Calculated properties

the gas-phase oxidative addition Rh(Me-amd)(CO) + CH4 → RhH(Me-amd)(CH3)(CO), Me-amd: N,N'-dimethylacetamidinate by PBE0-D3(BJ)//ωB97X-D3(BJ) (remark: the same calculation in ωB97M-V missed its lab check on transition metals' reaction enthalpies) => 298 K reaction enthalpy -23.1 kJ/mol
vapor-phase oxidative addition (OA) step IrH(PF3)3 + SiH2Cl2 → IrH(SiH2Cl)Cl(PF3)3 by ωB97M-V//ωB97X-D3(BJ) (remark: this method missed its lab check on transition metals' reaction enthalpies; the path may end in a higher isomer of the product) => 298 K reaction enthalpy -75.9 kJ/mol, molar Gibbs energy change on reaction at 100 °C and a pressure of 1 bar -2.6 kJ/mol, molar Gibbs energy change on reaction at 200 °C and a pressure of 1 bar 17.8 kJ/mol, molar Gibbs energy change on reaction at 300 °C and a pressure of 1 bar 38.1 kJ/mol, molar Gibbs energy change on reaction at 400 °C and a pressure of 1 bar 58.3 kJ/mol
abstraction reaction Ti(CH3)Cl3 + CH3 → Ti(CH2)Cl3 + CH4 in the gas phase by PW6B95-D3(BJ)//ωB97X-D3(BJ) (remark: the same calculation in ωB97M-V missed its lab check on transition metals' reaction enthalpies) => 298 K reaction enthalpy -27.3 kJ/mol
WOF4(g) + CH3CH(CH3)OH(g) → WO(CH3CH(CH3)O)F3(g) + HF(g) by PBE0-D3(BJ)//ωB97X-D3(BJ) (remark: the same calculation in ωB97M-V missed its lab check on transition metals' reaction enthalpies) => 298 K reaction enthalpy -6.3 kJ/mol